Simulation summary

hexagonal SrAg3AlGa (space group P6_3/mmc); SCAN+rVV10; mixing energy relative to SrAg3Ga2 and SrAg3Al2 in the P6/mmm structure: 3.511 meV/atom